DFT results

According to r2SCAN, a Zn atom (neighbours O at 1.94, 2.00, 2.02 and 2.21 Å; H at 1.69 Å; nearest metal In at 2.91 Å; 1.69 Å from the defect) at interstitial H (charge 0; as H on metal; nearest metals Zn at 1.7 Å, In at 2.2 Å, Zn at 2.6 Å, Ga at 3.0 Å and Ga at 3.2 Å) in amorphous In-Ga-Zn-O (In:Ga:Zn = 5:1:3) (remark: a learned potential made the glass; the structure isn't a minimum in HSE06; this form is never the stable one in HSE06) has a local s spin magnetization inside the PAW sphere of -0.010 electrons, a p-orbital spin population in the atom's PAW sphere of 0.007 electrons and a d-projected spin population within the atomic PAW sphere of 0.082 electrons.